formula & case & method & remark & result \\
\hline
hexagonal BN(0001)/TiN(100) stack & - & r2SCAN+rVV10 & this method missed its lab check & film electronic permittivity (out-of-plane) 2.73 \\
W$_2$C(010)/CuSe$_2$(010) stack & - & r2SCAN+rVV10 & - & separation work 2.79 J/m²; minimum interfacial distance 2.06 Å; contact potential -0.46 eV \\
LaSeF(0001)/SrZn$_2$As$_2$(0001) stack & - & r2SCAN+rVV10 & - & separation work 0.53 J/m²; minimum interfacial distance 2.04 Å; interface dipole -0.57 eV \\
amorphous Ta$_{0.7}$Ca$_{0.3}$O$_{1.25}$N$_{0.53}$/single-layer MoS$_2$ & - & dielectric-dependent PBE0 & a learned potential made the glass; this method failed its lab check & calculated insulator band gap 4.198 eV \\
amorphous Ca$_{0.8}$Ti$_{0.2}$O$_{1.2}$/4H-SiC & - & r²SCAN & a learned potential made the glass & insulator mass density ρ 2.929 g cm⁻³; electronic contribution to the insulator's dielectric constant 3.283 \\
I-4 Ti3Ge(101) on P-6c2 BaTiSi3O9(11-20) & - & r2SCAN+rVV10 & - & minimum interfacial distance 2.05 Å \\
YNiSb(100)/BaS(100) & - & r2SCAN+rVV10 with HSE06 band edges & - & valence band lineup (film measured from the substrate) 2.91 eV; conduction band lineup (film measured from the substrate) 0.25 eV \\
CoSn(10$\bar{1}$0)/ScGe(111) stack & - & r2SCAN+rVV10 & - & separation work 2.31 J/m²; minimum interfacial distance 2.28 Å; contact potential 0.22 eV \\
Te-for-Si substitution at the C49-TiSi$_2$(021)//Si(110) interface & 1.19 x 10^14 cm^-2 & HSE & an idealized interface; the same calculation in r2SCAN failed its lab check & electron injection barrier at the contact 0.27 eV; hole Schottky barrier height 0.88 eV \\
R-3 ZnPtF6(01-12) on R-3m B6O(0001) & - & r2SCAN+rVV10 with HSE06 band edges & - & valence band lineup (film measured from the substrate) -0.05 eV; conduction band lineup (film measured from the substrate) 1.42 eV \\
FeCo(110)/BaZrO$_3$(100) stack & - & r2SCAN+rVV10 & - & minimum interfacial distance 1.95 Å; interface dipole 1.75 eV \\
V$_3$Sn(110)/TaO$_2$(100) stack & - & r2SCAN+rVV10 & - & separation work 3.18 J/m²; minimum interfacial distance 1.96 Å; contact potential -0.45 eV \\
H interstitial at the Si(001)/SiO$_2$ interface, dimer-containing model & 0.84 x 10^14 cm^-2 & r²SCAN & an idealized interface; this method failed its lab check & segregation energy from bulk Si -0.69 eV; upward shift of the SiO$_2$ band edges relative to silicon caused by the dopant -0.04 eV \\
MoSeTe on CdI2 & - & r2SCAN+rVV10 with HSE06 band edges & this method failed a lab check: barrier for holes & valence band lineup (bottom layer measured from the top layer) -1.686 eV \\
V$_3$Pt/BAs(001) stack & - & r2SCAN with HSE06 band edges & this method failed its lab check & electron Schottky barrier 1.12 eV; hole Schottky barrier 0.64 eV \\
Mo(110)/SrF$_2$(111) (fluorite structure) interface & - & r2SCAN+rVV10 & - & interface spacing 2.16 Å \\